First-principles data

Task: estimate the r²SCAN result for AlCo (space group Pm-3m) (relaxed [100] tensile loading at a fixed hydrostatic pressure of 4 GPa, with the pressurized crystal as the stress and strain reference) (remark: run without spin, though a magnetic state lies lower at the highest stress).
Answer: distance between the Co-Co neighbours that the load stretches most (at 12.5% tensile strain) 3.152 Å, distance between the Co-Co neighbours that the load stretches most (at 15% tensile strain) 3.222 Å, distance between the Co-Co neighbours that the load stretches most (at 17.5% tensile strain) 3.292 Å, distance between the Co-Co neighbours that the load stretches most (at 20% tensile strain) 3.362 Å, distance between the Co-Co neighbours that the load stretches most (at 22.5% tensile strain) 3.432 Å and distance between the Co-Co neighbours that the load stretches most (at 25% tensile strain) 3.502 Å

Task: estimate the PBEsol result for Co (space group Fm-3m) (under uniaxial tension along [111], all other stress components relaxed).
Answer: distance between the Co-Co neighbours that the load stretches most (at 0% tensile strain) 2.452 Å, distance between the Co-Co neighbours that the load stretches most (at 1% tensile strain) 2.467 Å, distance between the Co-Co neighbours that the load stretches most (at 2.5% tensile strain) 2.489 Å, distance between the Co-Co neighbours that the load stretches most (at 5% tensile strain) 2.528 Å, distance between the Co-Co neighbours that the load stretches most (at 7.5% tensile strain) 2.566 Å and distance between the Co-Co neighbours that the load stretches most (at 10% tensile strain) 2.606 Å